Calculated properties

* Zr2CoNi6 (C2/m), (001) surface: the study of adsorption in BEEF-vdW (on RPBE's structures) σ$_{BEEF}$-vdW(ΔE$_{ads}$(H)) 0.07 eV